With DFT-PBEsol, we obtain for InGa$_{2}$N$_{3}$ [No. 156] (-1.2% uniaxial strain along [1-100]) a m$_{h}$* (harmonic average over directions) of 0.203 mₑ, an energy difference ΔE with respect to the unstrained lattice of 1.273 meV atom⁻¹ and a uniaxial stress σ (positive in tension) of -2.558 GPa. With DFT-PBE, we obtain for HfSiC$_{2}$ [No. 156] a m$_{h}$* (harmonic average over directions) of 0.803 mₑ. Calculations on InGa$_{2}$AlAs$_{4}$ [No. 8] with TPSS yield a m$_{h}$* (harmonic average over directions) of 0.072 mₑ. Calculations on ordered In$_{0.5}$Ga$_{1.5}$O$_{3}$ [No. 8] (+1.2% biaxial strain in the (100) plane) with vdW-DF-C09 (remark: doubtful) yield a m$_{h}$* (harmonic average over directions) of 0.580 mₑ.